DFT-r2SCAN gives Na2YHgF8 [P-1] a largest local spin moment inside an integration sphere of 0.32 Bohr magnetons.
DFT-r2SCAN gives In5La4Ge2 [P2/m, #10] a hyperbolic bandwidth of 0.00 eV and an average interband contribution to Im(ε) in the 800–2500 nm range of 32.